Simulation summary

Calculations on ZrGeTeSe3 (space group Cmc2_1) with r²SCAN+rVV10 and r²SCAN yield a mean LO phonon frequency ω_LO of 23 meV.

Calculations on SrCa3O4 (space group Pm-3m) with r2SCAN yield a mean LO phonon frequency ω_LO of 63 meV.

With r2SCAN, we obtain for Ta9NbO25 (space group I-4) a mean LO phonon frequency ω_LO of 75 meV.

With r²SCAN+rVV10 and r²SCAN, we obtain for BiSb3Te6 (space group R3m) a mean LO phonon frequency ω_LO of 15 meV.

With r2SCAN, we obtain for LaP3O9·3H2O (space group P-6) a mean LO phonon frequency ω_LO of 58 meV.

With r²SCAN+rVV10 and r²SCAN, we obtain for MgTe (space group P4_2/mnm) a mean LO phonon frequency ω_LO of 35 meV.

With r2SCAN, we obtain for Mg2ZnN2 (space group I4/mmm) a mean LO phonon frequency ω_LO of 70 meV.

With r²SCAN+rVV10 and r²SCAN, we obtain for AgBiSnS4 (space group Imma) a mean LO phonon frequency ω_LO of 29 meV.